Q: What does PBEsol on HSE06 geometries give for Ca on Zr's site next to F on O's site in monoclinic ZrO2 in P21/c (charge 0, spin 1/2, on the O site with 3 Zr at a mean 2.09 Å, about C1 symmetry, nucleus: Zr with 7 O at 2.05 to 2.30 Å, 4.03 Å from the atom with the most spin) (remark: this charge is never the stable one; the isotropic part is numerically unsure by about 3 MHz; the isotropic part lacks core polarization)?
A: The isotropic ⁹¹Zr hyperfine coupling a is -5.39 MHz.